Task: estimate the RPBE on r²SCAN+rVV10 geometries result for one Sc atom on free-standing monolayer 1T-PtS2 with one S vacancy in the upper face (remark: not checked against measurements; from below, a trap on the path costs more to leave).
Answer: top-to-bottom penetration barrier (Eb) from the as-landed adsorbed state 1.58 eV and energy barrier for penetration through the sheet from below, measured from the landing site 1.23 eV